First-principles data

Crystal, Symmetry, Case, Method, Electron affinity (EA) [eV], measured
Zr3PtSr4O12, P-1, "(001) slab, terminated by Sr2O2 over 2 O, from the bulk band edges", DFT-r2SCAN, 1.37, -
aeschynite-type WCrYO6, -, "(001) slab, terminated by half a layer of YO2 over O, from the bulk band edges", DFT-HSE06, 3.06, -
K2SbF5, Cmcm, "(130) slab, terminated by 2 F over KSb, from the bulk band edges", DFT-r2SCAN, 1.05, -
olivine-type Mg2SiS4, -, "(201) slab, terminated by S over half a layer of Mg, MgS and S, from the bulk band edges", DFT-r2SCAN, 3.00, -
Ba3InB3O9, R-3, "(10-11) slab, terminated by half a layer of InO2 over 2 O, from the bulk band edges", DFT-r2SCAN, 1.87, -
cubic PtK2Br6, -, "(331) slab, terminated by 2 Br (out of KBr3) over KBr (out of KBr3) and Pt, from the bulk band edges", r2SCAN+rVV10, 5.57, -
Cu3GaAl2Se6, C2, "(11-2) surface, ending in 3 Se over 3 Al, 3 Se and Ga2Al, from the bulk band edges", DFT-r2SCAN, 4.19, -
ZrSe2O6, P2_1/c, "(011) slab, terminated by O over Se and O, from the bulk band edges", DFT-r2SCAN, 3.84, -
AlBiF6, R-3, "(01-12) slab, terminated by F over 2 F, from the bulk band edges", DFT-r2SCAN, 2.82, -
Cu3CaO4, Pm-3n, "(100) slab, terminated by half a layer of CaCu2 over CuO4, from the bulk band edges", DFT-r2SCAN, 2.78, -
SbO5S, P-1, "(001) slab, terminated by half a layer of Sb over O, from the bulk band edges", DFT-HSE06, 4.31, -
Ti3Ni4Sb4, I-42m, "(101) surface, ending in half a plane of Sb over Ni, from the bulk band edges", DFT-HSE06, 3.92, -
C10H8CoN8O2, P-1, "(100) slab, terminated by O2H2 over H, from the bulk band edges", DFT-HSE06, 2.95, -
AlSr2GeP, P2_1/m, "(10-1) slab, terminated by Ge over Sr, from the bulk band edges", DFT-HSE06, 2.56, -
cubic perovskite TiSrO3, -, "(210) slab, terminated by half a layer of SrO over TiO2, from the bulk band edges", DFT-r2SCAN, 3.59, "TiSrO3 (perovskite, Pm-3m): electron affinity 4.1 eV"
La3SbN2, Pmmn, "(001) slab, terminated by Sb over 2 La, from the bulk band edges", DFT-r2SCAN, 2.57, -